| crystal | space group | functional | result |
|---|---|---|---|
| Pu2TiF8 | C2/m | r2SCAN+U | NN Ti–F separation 1.98 Å; NN Pu–F separation 2.28 Å |
| Cs₄U₃NpS₁₂ | Im-3m, no. 229 | r2SCAN+rVV10 | NN U–S separation 2.55 Å; NN Np–S separation 2.67 Å; NN Cs–S separation 3.69 Å |
| Cu₂NiO₄ | C2/c, no. 15 | r2SCAN+U | NN Cu–O separation 1.82 Å; NN Ni–O separation 2.08 Å |
| Pd₅TeSe₈ | Cm, no. 8 | DFT (r2SCAN) | NN Pd–Se separation 2.48 Å; NN Te–Se separation 2.69 Å |